Simulation summary

| Crystal | System | Functional | Remark | Result |
|---|---|---|---|---|
| nitrided SiO2 on Si(001) | regular Si-Si bond with added H (charge -1; 1.2 Å into the Si from the interface; nearest its centre are H at 0.5 Å, Si at 2.0 Å and O at 2.5 Å) in a stack | PBEsol on HSE06 geometries | atoms' shifts narrowly missed their lab check; one small model of the interface; atoms move off their sites | initial-state N 1s binding-energy shift caused by the defect (one atom 3.1 Å from the defect's centre) -0.44 eV; initial-state Si 2p binding-energy shift caused by the defect (one atom 3.2 Å from the defect's centre) -0.38 eV; initial-state Si 2p binding-energy shift caused by the defect (mean over 2 atoms 3.3 Å from the defect's centre, the lower in value of 2 sorts there) -0.35 eV; initial-state Si 2p binding-energy shift caused by the defect (mean over 2 atoms 3.3 Å from the defect's centre, the higher in value of 2 sorts there) -0.23 eV; initial-state Si 2p binding-energy shift caused by the defect (one atom 3.4 Å from the defect's centre) -0.24 eV; initial-state Si 2p binding-energy shift caused by the defect (one atom 4.5 Å from the defect's centre) -0.38 eV |
| epitaxial Al0.25Ga0.75N on GaN(0001) with no misfit strain relaxation | interstitial H (charge +1; 4.9 Å into the Al0.25Ga0.75N from the interface at the N face (000-1) of GaN; nearest its centre are H at 0.0 Å, N at 1.0 Å and Ga at 1.9 Å) in a stack | PBEsol on HSE06 geometries | atoms' shifts narrowly missed their lab check; one small model of the interface; the alloy is an ordered stand-in | initial-state N 1s binding-energy shift caused by the defect (mean over 3 atoms 3.3 Å from the defect's centre) 0.32 eV; initial-state Ga 2p binding-energy shift caused by the defect (mean over 2 atoms 3.4 Å from the defect's centre) 0.33 eV |
| TiN(001)/a-HfO2/TiN(001) stack | N vacancy (in the electrode's outer plane; nearest its centre are Ti at 2.1 Å, Ti at 2.3 Å and Ti at 2.3 Å) in a stack | PBEsol on r²SCAN geometries | atoms' shifts narrowly missed their lab check; one small model of the interface; the stack has a lower, rebuilt form | initial-state N 1s binding-energy shift caused by the defect (mean over 2 atoms 3.0 Å from the defect's centre, the lower in value of 2 sorts there) 0.04 eV; initial-state N 1s binding-energy shift caused by the defect (one atom 3.0 Å from the defect's centre, the higher in value of 2 sorts there) 0.13 eV; initial-state O 1s binding-energy shift caused by the defect (one atom 3.0 Å from the defect's centre) 0.10 eV; initial-state O 1s binding-energy shift caused by the defect (one atom 3.3 Å from the defect's centre) 0.09 eV |